{"formula": "Nb₃FeRu₂", "sg": "#65", "xc": "r2SCAN", "average volume of niobium atoms by Bader partitioning [Å^3]": 13.9, "average volume of iron atoms by Bader partitioning [Å^3]": 13.8, "average volume of ruthenium atoms by Bader partitioning [Å^3]": 18.7}
{"formula": "Nb₃S₅", "sg": "#1", "xc": "r2SCAN", "4d orbital population per Nb atom (occupied states)": 4.1, "3p orbital population per S atom (occupied states)": 4.4, "occupied S 3p band centre relative to E_F [eV]": -4.36}